{"compound": "Nb2ZrTiO8 (niobium zirconium titanium oxide)", "space_group": "I4/mmm", "method": "r²SCAN", "magnetization M [μB per atom]": 0.1}
{"compound": "ordered Ga0.8Al0.2As(100) surface", "space_group": "I-4", "system": "4.5 Å slab", "method": "PET-MAD-S 1.6+D3(BJ) (machine-learned potential)", "specific surface energy [J/m²]": 1.2}